Formula & Symmetry & System & Theory & Remark & Result \\
\hline
W2C (tungsten carbide) & P-31m & solute Sn atoms, chemical potentials bounded by the elemental phases or spontaneous vacancy formation, competing compounds not considered & RPBE on r2SCAN geometries & not checked against measurements; a lower, disordered structure isn't counted; this route is in doubt & equilibrium activation energy of diffusion as an interstitial, from its most stable site (W-rich) 5.62 eV; equilibrium activation energy of diffusion as an interstitial, from its most stable site (C-rich) 5.68 eV \\
Ni3Si (nickel silicide) & Pm-3m & solute Be atoms, chemical potentials bounded by the elemental phases or spontaneous vacancy formation, competing compounds not considered & optB86b-vdW on r2SCAN geometries & not checked against measurements & equilibrium activation energy of diffusion as an interstitial, from its most stable site (Ni-rich) 3.34 eV; equilibrium activation energy of diffusion as an interstitial, from its most stable site (Si-rich) 3.55 eV \\